| Crystal | Symmetry | Case | Functional | Remark | Calculated energy gap [eV] | experiment |
|---|---|---|---|---|---|---|
| orthorhombic Cd2ZnSSe2 | Cmc2_1, No. 36 | (110)-oriented surface, slab thickness = 18.6 Å | GAM | - | 0.87 | - |
| CrMoCN | P3m1 | (11-20) surface, 7.0 Å film | BEEF-vdW | - | 0.00 | - |
| tetragonal Sc2Ge | P4/nmm, No. 129 | (101)-oriented surface, slab thickness = 10.6 Å | rev-vdW-DF2 | - | 0.00 | - |
| hexagonal Ta2RuN3 | P-62m, No. 189 | (10-10)-oriented surface, slab thickness = 17.7 Å | HSE | - | 0.00 | - |
| tetragonal Nb2TiMoC4 | I-4m2, No. 119 | (100)-oriented surface, slab thickness = 4.4 Å | HISS | - | 0.00 | - |
| trigonal InAl3As3Sb | P3m1, No. 156 | (11-20)-oriented surface, slab thickness = 4.2 Å | DFT-LDA | - | 1.79 | - |
| monoclinic Cs2CdGeS2O2 | C2, No. 5 | - | rSCAN | - | 2.34 | - |
| tetragonal Li2HOCl | P4mm, No. 99 | nanosheet, layer count 2 | DFT-LDA | doubtful: the gap is so narrow that the bands may be crossed or inverted | 0.02 | - |
| monoclinic Ba3Ag2Sn2 | C2/m, No. 12 | (010)-oriented surface, slab thickness = 9.9 Å | HSE | - | 0.00 | - |
| NbGa | I41/amd | (001) surface, 14.8 Å film | r²SCAN | - | 0.00 | - |
| Ca2Li8As3P | Pm | - | HSE | - | 1.59 | - |
| Ba4Zn2In | R-3m | - | BEEF-vdW | - | 0.00 | - |
| orthorhombic TiVNi2Si2Ge2 | Fmmm, No. 69 | - | DFT-LDA | - | 0.00 | - |
| monoclinic barium aluminate (BaAl2O4) | C2, No. 5 | - | HSE | - | 5.56 | BaAl2O4 (P63): band gap 5.8 eV (approximate) |
| WMnFeAl | F-43m | - | HSE | doubtful | 0.25 | - |
| Zr4GeC2As | - | (11-20)-oriented film, ~8 Å thick | GGA-PBEsol | - | 0.00 | - |
| tetragonal Ti3Ru2 | P4/mmm, No. 123 | (101)-oriented surface, slab thickness = 9.0 Å | HSE | - | 0.00 | - |
| monoclinic Ag2In5Sn | Cm, No. 8 | (010)-oriented surface, slab thickness = 6.4 Å | HSEsol | - | 0.00 | - |
| In2AlAs3 | C2 | (100) surface, 18.9 Å film | BLYP | - | 0.84 | - |
| Ti2Rh3 | - | (001) film, about 8 Å thick | DFT-LDA | - | 0.00 | - |
| AuSnSb2 | Cmmm | (100) surface, 8.8 Å film | HSE | - | 0.00 | - |
| Fe2Co2Ge | R-3m | - | GGA-PBEsol | - | 0.00 | - |
| monoclinic KAl2NbO6 | C2/c, No. 15 | - | HISS+SOC | - | 6.59 | - |
| tetragonal Zr2MoAu | P4/mmm, No. 123 | (110)-oriented surface, slab thickness = 9.6 Å | HSE03+SOC | - | 0.00 | - |